Calculated properties

## Ga4PAs3 (space group Fmm2)
DFT-PBEsol results
calculated density: 5.048 g/cc
average distance from each atom to its closest neighbor: 2.398 Å

## Hf2CB (space group R-3m)
DFT (LDA) results
calculated density: 12.43 g/cc
average distance from each atom to its closest neighbor: 2.311 Å
a: 3.262 Å
c: 16.52 Å
average nearest-neighbor distance at the 6-coordinate B site: 2.378 Å

## CsCl-type RuSi (space group Pm-3m)
DFT-PBE results
calculated density: 8.438 g/cc
average distance from each atom to its closest neighbor: 2.546 Å
a: 2.940 Å
shortest Ru nearest-neighbor distance: 2.546 Å
observed: density = 8.5 g/cm³ (β, B2), a = 2.9 Å (α, CsCl type)

## Pb3Au2O5F2 (space group I4/mmm)
DFT-PBEsol results
calculated density: 10.21 g/cc
average distance from each atom to its closest neighbor: 2.274 Å
a: 4.138 Å
c: 21.53 Å
average nearest-neighbor distance at the 6-coordinate Au site: 2.125 Å

## Li2CO3 (space group C2/m)
DFT-PBEsol results
calculated density: 2.305 g/cc
average distance from each atom to its closest neighbor: 1.545 Å
a: 8.468 Å
lattice parameter b: 4.872 Å
c: 5.306 Å
conventional unit cell angle β: 103.5 degrees
observed: Li2CO3 (C2/c): density = 2.11 g/cm³ (273 K)

## pyrochlore La2Ti2O7 (space group Fd-3m), ε_biax = +3% in the (001) plane
DFT (r2SCAN) results
calculated density: 5.497 g/cc
average distance from each atom to its closest neighbor: 2.084 Å
minimum first-shell distance around La: 2.285 Å
longest La–X distance (X = first-shell neighbor): 2.285 Å
strain component in the direction normal to (001): -2.520 %
observed: unstrained La2Ti2O7 (monoclinic layered perovskite, P21): density = 5.78 g/cm³ (theoretical density from unit cell)

## ZrNbF6 (space group Fm-3m), ε_biax = +3% in the (001) plane
DFT-PBEsol results
calculated density: 3.351 g/cc
average distance from each atom to its closest neighbor: 2.079 Å
minimum first-shell distance around Zr: 2.048 Å
longest Zr–X distance (X = first-shell neighbor): 2.109 Å
strain component in the direction normal to (001): -0.433 %

## NiPdSi2 (space group P2_1)
DFT-PBEsol results
calculated density: 7.281 g/cc
average distance from each atom to its closest neighbor: 2.399 Å
a: 4.482 Å
lattice parameter b: 4.848 Å
c: 4.649 Å
conventional unit cell angle β: 92.42 degrees

## SrGeS3 (space group R3m)
DFT-PBEsol results
calculated density: 3.973 g/cc
average distance from each atom to its closest neighbor: 2.669 Å
a: 3.860 Å
c: 24.92 Å
average nearest-neighbor distance at the 6-coordinate Ge site: 2.607 Å

## Li2TaSbO6 (space group R-3)
DFT-PBEsol results
calculated density: 6.535 g/cc
average distance from each atom to its closest neighbor: 1.963 Å
a: 5.165 Å
c: 13.62 Å
average nearest-neighbor distance at the 6-coordinate Sb site: 1.989 Å

## Sn3Bi2 (space group Pn-3m)
DFT-PBE results
calculated density: 6.579 g/cc
average distance from each atom to its closest neighbor: 3.166 Å
a: 7.311 Å
average nearest-neighbor distance at the 4-coordinate Sn site: 3.166 Å

## In2NP (space group P-6m2)
PBE+D3(BJ) results
calculated density: 4.697 g/cc
average distance from each atom to its closest neighbor: 2.296 Å
a: 3.977 Å
c: 7.089 Å
average nearest-neighbor distance at the 3-coordinate In site: 2.296 Å